r2SCAN run on CaMg(TeO₃)₂ in R-3 finished: highest vibration at Γ, without the longitudinal shift = 709 cm⁻¹, strongest Raman line between 700 and 1400 cm⁻¹ = 705 cm⁻¹, scattering efficiency of the strongest Raman line between 700 and 1400 cm⁻¹ = 662.9 10⁻⁹ per cm and steradian, scattering efficiency of all the Raman lines between 700 and 1400 cm⁻¹, longitudinal ones aside = 662.9 10⁻⁹ per cm and steradian, share of the strongest Raman line between 700 and 1400 cm⁻¹ in the spectrum's area = 59 %
r²SCAN+rVV10 run on HgReO₄ in P-1 finished: density = 7.54 g/cm³, cohesive energy = 4.78 eV/atom [observed: HgReO4 (phase not stated): density 7.23 g/cm³]
r²SCAN+rVV10 with independent particles and G0W0's gap run on Li3PO2S2 in P21/c, gap: G0W0, wavelength: 237, thickness: 500 finished: spread of the onset of absorption between polarisations = 0.30 eV, absorption coefficient at 237 nm = 0.00 per μm, limiting solar efficiency of a film 500 nm thick = 0.0 %, electronic permittivity by independent particles = 3.37, Abbe number = 45.5
r2SCAN run on PdTe in R-3m finished: phonon-limited resistivity at 300 K along the best direction = 16.52 μΩ cm, ratio of the highest to the lowest resistivity by direction = 2.07, phonon-limited resistivity at 77 K by Ziman's formula in r2SCAN = 4.35 μΩ cm, rise of the phonon-limited resistivity with temperature at 300 K in r2SCAN = 0.343 % per K, Drude lifetime of the electrons at 300 K in r2SCAN = 6.8 fs, plasma energy in r2SCAN = 5.99 eV
r2SCAN run on CdVO₃Cl in Pnma finished: density = 4.14 g/cm³, energy above competing phases = 4 meV/atom, cohesive energy = 4.66 eV/atom
HSE06, on the structure from r²SCAN, of the electrons alone, at long wavelengths run on Ba(ClO₂)₂ in Imm2 finished: birefringence in HSE06 = 0.263, refractive index in HSE06 = 1.623
r²SCAN, static, by perturbation theory run on SrRuZnH₆ in F-43m finished: powder-averaged static d = 21.42 pm/V, largest static d for like polarisations = 29.27 pm/V
DD-r²SCANH with spin-orbit coupling run on PbLuCuSe₃ in Cmcm finished: calculated band gap = 1.5 eV